First-principles data

compound & space group & system & method & electronic DOS in a window of about ±0.4 eV centered on the Fermi energy [states/eV per atom] \\
\hline
Sc3PtAu2In3 & P31m & Zn substituting for In, 1 in 9 & PBEsol & 0.523 \\
N3 Y1 Zr2 & I4/mmm, #139 & P$_\text{N}$ (next to 1 Y and 5 Zr), 1-in-15 replacement & GAM & 0.275 \\
S4 V5 & I4/m, #87 & - & vdW-DF-cx & 0.607 \\
Ag3Sn4 & P-1 & Au substituting for Ag (10-fold site), 1 in 15 & GAM & 0.385 \\